DFT results

compound	case	method	remark	result
methyl-functionalized amorphous SiO2 (model of SiOCH) with 2.8 Si-CH3/nm² and 1.4 OH/nm²	reaction O-H* + Ru(tmm)(CO)3 → O-Ru(CO)3(tmm·H)* (Ru(tmm)(CO)3 = tricarbonyl(trimethylenemethane)ruthenium) at a full inhibitor layer of pivalic acid (bound by tBuCOOH + OH* → C5H9O2* + H2O; 0.7 per nm²), 1.45 nm² cell	HSE06-D3(BJ)//r2SCAN+rVV10	not checked against measurements; one patch of a glass that a learned potential made; the slab may have a lower form	apparent barrier (transition state vs. separated reactants) 0.95 eV; activation energy Ea referenced to the adsorbed state 1.58 eV; ΔETS, inhibited minus uninhibited surface, each at its best site 0.51 eV; final-state energy with products adsorbed, relative to reactants at infinite separation -0.09 eV
a-Si3N4 surface bearing 4.3 NH2 groups and 4.3 NH groups per nm²	reaction Ru(tmm)(CO)3 → Ru(tmm)(CO)2* + CO (Ru(tmm)(CO)3 = tricarbonyl(trimethylenemethane)ruthenium) at a full inhibitor layer of butylamine (bound by BuNH2 → C4H11N*; 1.7 per nm²), 1.16 nm² cell	HSE06-D3(BJ)//r2SCAN+rVV10	not checked against measurements; an unconfirmed saddle; its edge-sharing tetrahedra may be unusually reactive; one patch of a glass that a learned potential made; the reference layer relaxed to a lower form; the slab has a lower form	apparent barrier (transition state vs. separated reactants) 1.14 eV; activation energy Ea referenced to the adsorbed state 1.93 eV; ΔETS, inhibited minus uninhibited surface, each at its best site 0.30 eV
bare W(110) slab	reaction Mo(CO)6 → Mo(CO)5* + CO* at a full inhibitor layer of iodoethane (bound by EtI → C2H4* + I* + ½ H2; 2.7 per nm²), 1.48 nm² cell	rev-vdW-DF2//r2SCAN+rVV10	not checked against measurements; from a constrained structure, not a true saddle; the inhibitors move aside, over an unknown barrier; the top may be a constrained point on the way into the layer	apparent barrier (transition state vs. separated reactants) 0.33 eV; ΔETS, inhibited minus uninhibited surface, each at its best site 5.17 eV
bare Ru(0001)	reaction Ru(dmbd)(CO)3 → Ru(dmbd)(CO)2* + CO* (Ru(dmbd)(CO)3 = tricarbonyl(2,3-dimethylbutadiene)ruthenium) at a full inhibitor layer of butylphosphonic acid (bound by BuPO3H2 → PC4H10O3* + ½ H2; 5.7 per nm²), less one molecule per cell,, 1.57 nm² cell	rev-vdW-DF2//r2SCAN+rVV10	not checked against measurements; the reference layer relaxed to a lower form; the top may be a constrained point on the way into the layer	apparent barrier (transition state vs. separated reactants) 2.85 eV